La2Os (space group Pnma) was studied in r2SCAN, where its formation energy equals -0.19 eV/atom.
In the lab, TiSi2 (orthorhombic, Fddd) shows a formation enthalpy of -42.9 kcal/mol, or -0.62 eV/atom. TiSi2 (space group Cmmm) was studied in r2SCAN, where its formation energy equals -0.41 eV/atom.
Within r2SCAN, KLi2Pt6Al12 (space group R-3m) is found to have a formation energy of -0.89 eV/atom.
Within r2SCAN, Zr4O (space group P6_3/mmc) is found to have a formation energy of -1.14 eV/atom.
Within r2SCAN, Ca2Pd6B (space group Fm-3m) is found to have a formation energy of -0.70 eV/atom.
Li4Ti5O12 (space group C2/c) was studied in HSE06, where its formation energy equals -2.95 eV/atom.
Lu7YInAl7O24 (space group P-1) was studied in PBE0, where its formation energy equals -3.30 eV/atom.
Within r2SCAN, GaO (space group Pbca) is found to have a formation energy of -1.75 eV/atom.
Within r2SCAN, KMn5Ge3 (space group P4/nmm) is found to have a formation energy of -0.11 eV/atom.
Al4SbSiTe3 (space group P3m1) was studied in r2SCAN+D4, where its formation energy equals -0.32 eV/atom.
Within r2SCAN+rVV10, Al6As4S3 (space group Cmc21) is found to have a formation energy of -0.83 eV/atom.
Within r2SCAN+rVV10, LaZn3P3 (space group P63/mmc) is found to have a formation energy of -0.74 eV/atom.
BaPbZr2O6 (space group R3) was studied in r2SCAN, where its formation energy equals -3.15 eV/atom.
Au6In5GeSe12 (space group P1) was studied in r2SCAN, where its formation energy equals -0.40 eV/atom.
BaLaZr3Os2SnS (space group P4/nmm) was studied in r2SCAN, where its formation energy equals -1.03 eV/atom.
Bi3SeS3 (space group P2_1/m) was studied in r2SCAN+rVV10, where its formation energy equals -0.31 eV/atom.
Sr16ThHf15O48 (space group P-1) was studied in r2SCAN0, where its formation energy equals -3.68 eV/atom.
Within r2SCAN, Mg5RhPd5Pb (space group P4/mmm) is found to have a formation energy of -0.59 eV/atom.
Within r2SCAN, Ti5Si2Sb2 (space group Cmce) is found to have a formation energy of -0.73 eV/atom.
Within r2SCAN, ZnFe3N4 (space group P-43m) is found to have a formation energy of -0.05 eV/atom.
Cs3W2N5 (space group P-3m1) was studied in r2SCAN, where its formation energy equals -0.58 eV/atom.
Within r2SCAN, spinel MgRh2O4 (ISPIN = 1) is found to have a formation energy of -1.50 eV/atom.
TlBaHfTaO6 (space group F-43m) was studied in r2SCAN, where its formation energy equals -3.05 eV/atom.
CoNi8Ga3 (space group C2/m) was studied in r2SCAN, where its formation energy equals -0.24 eV/atom.
MoSiO2(PO4) (space group C2/c) was studied in r2SCAN+U+rVV10, where its formation energy equals -2.51 eV/atom.
CeB (space group Cmcm) (ISPIN = 1) was studied in r2SCAN, where its formation energy equals -0.33 eV/atom.
Cs2TiTeS2 (space group C2/m) was studied in r2SCAN, where its formation energy equals -1.47 eV/atom.
Within PBEsol, CsPtCu5P2 (space group P4/mmm) is found to have a formation energy of -0.22 eV/atom.
Sr3Sc2N4 (space group C2/c) was studied in r2SCAN, where its formation energy equals -1.26 eV/atom.
Within r2SCAN, Gd2Si2O7 (space group P2_1/c) is found to have a formation energy of -3.43 eV/atom.
Within r2SCAN+rVV10, Ca3SiO (space group I41/a) is found to have a formation energy of -1.45 eV/atom.
Cu2ScInO4 (space group P-3m1) was studied in HSE06, where its formation energy equals -1.87 eV/atom.